Calculated properties

- (110) surface of molybdenum, initially bare, with 7.2 bromine atoms added per square nanometer, recoil ejection of Br from the surface, individual trajectory of bromine recoiling perpendicularly outward from the very top of the slab, initial kinetic energy 3.983 eV, 3 Br–Mo bonds to the surface, 0 K, 0.84 nm² cell: r2SCAN molecular dynamics (remark: the fragment may still share charge with the slab where its flight was stopped) m(Br) within the atomic spheres at t = 17.1 fs 0.00 μB, m(Br) within the atomic spheres at t = 37.1 fs 0.00 μB, m(Br) within the atomic spheres at t = 60.4 fs 0.00 μB, m(Br) within the atomic spheres at t = 82.91 fs 0.00 μB, m(Br) within the atomic spheres at t = 114.22 fs 0.00 μB, m(Br) within the atomic spheres at t = 149.69 fs 0.27 μB